ZnIn₂S₄ in I4̄ was studied in the study of doping limits (r2SCAN, against HSE06's band edges), where its n-type doping limit below the conduction band minimum equals 0.12 eV and its EF − EV at the p-type doping limit equals 1.25 eV. Within the study of doping limits (r2SCAN, against HSE06's band edges), CuMgVO₄ in Cmcm is found to have an n-type doping limit below the conduction band minimum of 1.43 eV, an EF − EV at the p-type doping limit of 0.17 eV and a lower of the n-type and p-type doping limits of 0.17 eV. Ca2Ge3O8 in C2/m was studied in the study of doping limits (r2SCAN, against HSE06's band edges), where its n-type doping limit below the conduction band minimum equals 0.25 eV and its EF − EV at the p-type doping limit equals 1.05 eV. Within the study of doping limits (r2SCAN, against HSE06's band edges), Li2SrPbO4 in I-42m is found to have an n-type doping limit below the conduction band minimum of -0.37 eV and an EF − EV at the p-type doping limit of 1.26 eV. AgAlTe₂ in I4̄2d was studied in the study of doping limits (r2SCAN, against HSE06's band edges), where its n-type doping limit below the conduction band minimum equals 0.916 eV and its EF − EV at the p-type doping limit equals -0.22 eV. Within the study of doping limits (r2SCAN, against HSE06's band edges), Ba₃W₂O₉ in R3̄c is found to have an n-type doping limit below the conduction band minimum of 0.41 eV and an EF − EV at the p-type doping limit of 1.21 eV. ordered Ga₀.₇₅Al₀.₂₅P in I4̄2m was studied in the study of doping limits (r2SCAN, against HSE06's band edges), where its n-type doping limit below the conduction band minimum equals -0.32 eV and its EF − EV at the p-type doping limit equals -0.39 eV. PbS in Cmcm was studied in the study of doping limits (r2SCAN+rVV10, against HSE06's band edges), where its n-type doping limit below the conduction band minimum equals -0.04 eV and its EF − EV at the p-type doping limit equals -0.11 eV. Cu₂CdGeS₄ in I4̄2m was studied in the study of doping limits (r2SCAN+rVV10, against HSE06's band edges), where its n-type doping limit below the conduction band minimum equals 0.61 eV, its EF − EV at the p-type doping limit equals 0.13 eV and its lower of the n-type and p-type doping limits equals 0.13 eV. Ag₂In₂TeSe₃ in C2 was studied in the study of doping limits (r2SCAN+rVV10, against HSE06's band edges), where its n-type doping limit below the conduction band minimum equals -0.041 eV and its EF − EV at the p-type doping limit equals 0.13 eV. InAsSe₃ in Cmc2₁ was studied in the study of doping limits (r2SCAN+rVV10, against HSE06's band edges), where its n-type doping limit below the conduction band minimum equals 0.24 eV and its EF − EV at the p-type doping limit equals -0.03 eV. As₂Te₂S in R3̄m was studied in the study of doping limits (r2SCAN+rVV10, against HSE06's band edges), where its n-type doping limit below the conduction band minimum equals 0.44 eV, its EF − EV at the p-type doping limit equals 0.16 eV and its lower of the n-type and p-type doping limits equals 0.16 eV. CdAl₄As₄Se in R3m was studied in the study of doping limits (r2SCAN, against HSE06's band edges), where its n-type doping limit below the conduction band minimum equals 0.45 eV and its EF − EV at the p-type doping limit equals 0.50 eV. Within the study of doping limits (r2SCAN, against HSE06's band edges), ordered In₀.₁₂₅Ga₀.₈₇₅N in Cm is found to have an n-type doping limit below the conduction band minimum of -1.16 eV and an EF − EV at the p-type doping limit of -0.01 eV. Within the study of doping limits (r2SCAN+rVV10, against HSE06's band edges), ordered MgTe₀.₈S₀.₂ in I4̄m2 is found to have an n-type doping limit below the conduction band minimum of -0.308 eV and an EF − EV at the p-type doping limit of 0.33 eV. Within the study of doping limits (r2SCAN+rVV10, against HSE06's band edges), Sn₄GeTe₄Se in R3m is found to have an n-type doping limit below the conduction band minimum of 0.59 eV and an EF − EV at the p-type doping limit of -0.74 eV.